Calculated properties

β-Si3N4(0001) slab terminated by 6.0 NH2 and 6.0 NH per square nanometer of surface, Si atom (in Cl5H5HfN3Si2; bonded to 3 Cl and Si) of the adsorbed product of the step Hf-N-H* + Si2Cl6 → Hf-N-Si(SiCl3)Cl2* + HCl (earlier: HfCl4 binds at N-H and loses Cl as HCl, then NH3 replaces the grafted group's Cl with NH2, releasing HCl (three times); SiCl3 = trichlorosilyl), adsorbate coverage of 0.67 per nm² by r²SCAN ΔSCF on r²SCAN+rVV10 geometries (remark: not checked against measurements; the product may have lower forms) → Si 2p3/2 core-level shift with respect to Si bound to 3 Cl and another Si in gaseous Si2Cl6 -3.25 eV, initial-state Si 2p3/2 CLS vs. Si with 3 Cl and one Si as nearest neighbors in Si2Cl6 vapor -2.26 eV, core-hole screening contribution to the Si 2p3/2 binding energy shift with respect to Si bound to 3 Cl and another Si in gaseous Si2Cl6 -0.99 eV